Calculations on the reaction Ru(EtCp)(dmpd)* → Ru(cyclo[C(CHCH3)CHCHCHCH])(dmpd)* + H* on Ru(0001) precovered with 1.3 (EtCp) per nm² (1.59 nm² cell, dmpd: 2,4-dimethylpentadienyl) with harmonic transition-state theory on optB88-vdW//rev-vdW-DF2 (remark: the same calculation in rev-vdW-DF2 missed its lab check on clean surfaces' barriers; any barrier to entering the layer is left out; may be too fast, as any rise to the separated fragments isn't counted) yield a log10(reaction probability per collision from the gas) at 300 °C, site blocking by the layer ignored of 0.0. With DD-PBE0, we obtain for fluorine substituting for oxygen in amorphous InGaZnO$_4$ with a low density of 5.24 g/cm³ (parent site O, CN = 3: Ga 1.82 Å, In 2.15 Å, In 2.19 Å, Fermi level: CBM, references: ½F$_2$, ½O$_2$) (remark: a learned potential made the glass; not checked against measurements; one site in one model; includes a lasting rearrangement of the glass) a formation energy in charge state -1 of -0.06 eV. Calculations on the band of the C-H stretch of CH3 bonded to N (mixed with the symmetric C-H stretch of CH3 bonded to N; the 3rd highest in wavenumber of 3 such; 2 modes per cell) at the reacting site after the step N-H* + HfCp(NMe2)3 → N-Hf(C5H5)(NMe2)2* + HNMe2 on β-Si3N4(0001) with 6.0 NH2 and 6.0 NH per nm² (1.5 nm² cell) with r2SCAN+rVV10 (remark: such values missed their lab check in r2SCAN+rVV10; the product may have lower forms) yield a harmonic freq. (intensity-weighted avg.) of 2919 1/cm, a Morse estimate of the anharmonic vibrational wave number of 2790 1/cm and a harmonic freq. (deuterated, H → D) of 2101 1/cm. With DFT-HSE06, we obtain for ScOs$_3$B$_4$ (Cmcm) (relaxed using the r2SCAN functional, a the shortest axis and b the longest) an average carrier speed at the Fermi level of 5.24 ×10⁵ m/s. With rev-vdW-DF2//r2SCAN+rVV10, we obtain for the reaction SiHCl(g) → SiHCl* (addition to dangling bonds; the Si atom bridges the two sites) at two neighbouring atoms of a step's edge (bare C and bare C) on H-covered 4H-SiC(0001) with bilayer steps, apart from the reacting sites (periodic surface cell, 2.62 nm²) (remark: not checked against measurements) an E$_{rxn}$ (product vs. separated reactants) of -3.50 eV. Calculations on the reaction Rh(Me-amd)(CO)* → Rh(CO)* + Me-amd* on Rh(111) (Me-amd: N,N'-dimethylacetamidinate) with optB88-vdW//rev-vdW-DF2 (remark: this method puts whole depositions too far uphill) yield an energy of reaction with all species adsorbed separately of 0.50 eV. Calculations on a substitutional strontium impurity at the hafnium site (Sr$_\text{Hf}$) in o-HfO$_2$ (Pca2$_1$) with DFT-HSE06 (remark: the host's gap may be too narrow) yield a (2+/1-) CTL above the VBM of 0.85 eV, a (2+/1-) CTL below the CBM of 5.22 eV, a (1-/2-) CTL above the VBM of 1.06 eV and a (1-/2-) CTL below the CBM of 5.02 eV. With transition-state theory on rev-vdW-DF2//r2SCAN+rVV10, we obtain for the reaction O-H* + PCl3 → O-PCl2* + HCl on a-SiO$_2$ with a surface OH coverage of 4.1 per nm² (1.45 nm² supercell, gas pressure 10 Pa) (remark: not checked against measurements; one patch of a glass that a learned potential made; the slab has a lower form) an E$_a$,des of the gaseous product at 250 °C (Arrhenius) of 0.24 eV and a log10 k in s⁻¹ for the product desorption step at 250 °C of 12.9. Calculations on wurtzite AlN co-doped with Zn (8.33% of cation sites) and Hf (8.33% of cation sites) ((0001) film, ε$_{xx}$ = ε$_{yy}$ = -3%, single SQS cell (Al$_{40}$Zn$_4$Hf$_4$N$_{48}$)) with r2SCAN+rVV10 yield a density (ρ) of 4.534 g cm⁻³, an effective polar phonon wavenumber perpendicular to c of 672 1/cm and an effective polar phonon frequency along the c axis of 579 1/cm. Calculations on indium at a substitutional site adjacent to oxygen at an interstitial site (In$_\text{Si}$–O$_\text{i}$) in diamond cubic Si (Fd$\bar{3}$m) (charge 0, spin 1/2, about Cs symmetry, nucleus: Si with 4 Si at 2.35 to 2.36 Å, 5.82 Å from the atom with the most spin) with PBEsol on HSE06 geometries (remark: the isotropic part lacks core polarization) yield a ²⁹Si Fermi contact term of -13.0 MHz and an anisotropic ²⁹Si hyperfine constant b (A∥ = a + 2b) of -4.52 MHz. Calculations on the surface step Si$_2$H$_6$* + Cl* ⟶ SiH$_3$SiH$_2$* + HCl* on Mo$_5$Si$_3$(110) terminated by Si with harmonic transition-state theory on RPBE//rev-vdW-DF2 (remark: only an estimate, as no saddle converged; a reactant or product has no intact minimum) yield a base-10 logarithm of the per-site reverse rate constant in s⁻¹ at 300 °C and unit coverages of 5.3. With LAK + Boltzmann transport with a constant mean free path, we obtain for Y$_2$Ni$_2$In (Cmmm) (r2SCAN-relaxed structure, c < a < b) (remark: the same calculation in r2SCAN missed its lab check; a component's sign depends on the scattering that is assumed; so anisotropic that a polycrystal's value can lie far from the mean) a low-field Hall coefficient R$_0$ for H ∥ a at T = 295 K of -3.27 ×10⁻¹⁰ m³/C, an ordinary low-field Hall coefficient R$_H$ for B ∥ b at 295 K (negative for electrons) of -0.114 ×10⁻¹⁰ m³/C, a low-field ordinary Hall coefficient R$_H$ at 295 K for B ∥ c of 0.691 ×10⁻¹⁰ m³/C and an ordinary ⟨R$_H$⟩ (295 K, B → 0, orientation average) of -0.898 ×10⁻¹⁰ m³/C. Calculations on the aqueous conversion of [Hf(H2NSO3)(OH)3(H2O)2] (distorted octahedral, singlet, ligand bound by 1 sulfuryl O) to [Hf(H2NSO3)(OH)3(H2O)3] (pentagonal bipyramidal, singlet, ligand bound by 1 sulfuryl O) (balanced by liquid water; ligand, in any protonation state: sulfamate) with PBE0-D3(BJ)/SMD//B3LYP-D4 with no outer waters (remark: not checked against measurements) yield a ΔG° at 25 °C of 34.8 kJ mol⁻¹. With r2SCAN+rVV10, we obtain for SiH2(NMe2)2 adsorbed on bare CoSi2(111), ending in a Si-Co-Si trilayer (coverage 0.91 per nm², intact) (remark: not checked against measurements; partly dissociated, with a bond stretched by over 18%) an adsorption energy, negative when adsorption is favourable of -2.41 eV. With CCSD(T)//ωB97X-D3(BJ), we obtain for the gas-phase dissociation Sb(OEt) → Sb + OEt (remark: not checked against measurements; a structure keeps a stray imaginary mode) a bond dissociation energy at 0 K of 2.45 eV. With vdW-DF2, we obtain for aniline adsorbed on bare cubic TaN(100), distorted (adsorbed without dissociation, 0.65/nm²) (remark: the thin slab distorts; the surface is metastable, as it has a lower form) a shortest adsorbate–surface C–Ta distance of 2.35 Å. Calculations on monoclinic (P21/c) Hf0.5Zr0.5O2 with Ga on 6.25% of the cation sites and compensating vacancies on 1.56% of the O sites (clamped to the polar phase's (001) plane at -1% biaxial strain, in its own lowest orientation, one quasi-random Hf15Zr15Ga2O63 cell) with HSE06 on r2SCAN+rVV10 geometries (remark: not checked against measurements) yield an energy above the polar Pca2_1 film of -47.3 meV per formula unit. With vdW-DF2, we obtain for H$_2$Se adsorbed on the bare (0001) facet of Co (adsorbed without dissociation, 1.19/nm²) (remark: at best metastable, as a reacted form is lower in r2SCAN+rVV10) a shortest adsorbate–surface Se–Co distance of 2.60 Å. Calculations on an In atom (bonded to 5 O and 1 H; to 5 O without the defect; 2.20 Å from the defect) at interstitial H (charge -1; as H on metal; nearest metals Zn at 1.6 Å, Zn at 1.8 Å, In at 2.2 Å, Zn at 2.6 Å and Zn at 3.4 Å) in amorphous indium zinc oxide with an atomic In:Zn ratio of 1:3 with DFT-r2SCAN (remark: not checked against measurements; a learned potential made the glass; usually not the lowest form at this charge; includes a lasting rearrangement of the glass; without the cell's charged background, about 0.2 eV higher per unit of positive charge; with the core hole its sign may differ) yield an initial-state indium 1s core-electron binding energy minus its mean value in the film without defects of -0.03 eV and an initial-state contribution to the In 1s binding energy shift, referenced to the same atom with no defect present of 0.00 eV. Calculations on the reaction cyclo[C(O)CH2CHCHCHCHCH2CH]* + O* → cyclo[C(O)CH2CHCHCHCHCHCH]* + OH* on Cu(111) with rev-vdW-DF2 yield a C-H separation at the saddle point for the dissociating bond of 1.31 Å, a H-O bond length in the transition state (forming bond) of 1.35 Å, a transition-state imaginary-mode wavenumber with immobile slab atoms, sign dropped of 1220 1/cm, a net adsorbate charge at the transition state from Bader analysis of -1.41 e and a ZPE correction to the forward barrier of -0.15 eV. Calculations on the gas-phase dissociative electron attachment e⁻ + MnMe2 → MnMe + CH3⁻ with ωB97M-V//ωB97X-D3(BJ) (remark: not checked against measurements; a ground state's spin is unsure) yield a minimum energy thermochemically required for the reaction at 0 K of 2.78 eV. Calculations on the reaction Si-N + NH3 → Si-NH2 + H-N of one molecule with one Si-N bond in silicon-rich hydrogenated amorphous silicon nitride (SiN:H) with 13% H (modelled as Si52N56H16) (at one 1.78 Å bond picked as typical, with the attacked Si bonded to 3 N and 1 Si, and the leaving N to 3 Si at angles of 116° and 122° to the bond) with PBE0-D3(BJ) on r2SCAN+rVV10 geometries (remark: not checked against measurements; the glass is a bond-switching model) yield a relative energy ΔE of the reactant complex (free gas + empty glass = 0) of -0.64 eV. With ωB97X-D3(BJ), we obtain for gaseous SiMe(OEt)3⁺ (doublet, cation of: triethoxy(methyl)silane) a maximum O-Si-O angle of 117 degrees. With DFT-PBEsol, we obtain for ZrO$_2$ (polar orthorhombic Pca2₁) doped with Sr on 3.12% of the cation sublattice and charge-balanced by vacancies on 1.56% of O sites (in-plane lattice fixed to the polar phase's (111) plane at +3% biaxial strain, most stable orientation of this phase, one Zr$_{31}$SrO$_{63}$ special quasirandom structure) (remark: not checked against measurements) a min(a$_{pc}$, b$_{pc}$, c$_{pc}$) of 5.121 Å, an intermediate axis length of the pseudocubic unit cell of 5.138 Å and a largest of the three pseudocubic cell lengths of 5.325 Å.